First-principles data

GaAl3PAs3 (#38), (001)-plane biaxial strain: +1.5% by PET-OMat-S (machine-learned potential) → direction-averaged lattice contribution to the thermal conductivity at 300 K 35.63 W m-1 K-1, κ_l,avg (300 K, no isotope scattering) 36.12 W m-1 K-1
LaTaNbCu2 (#119) by HSE06 → average volume per atom 20 Å3/atom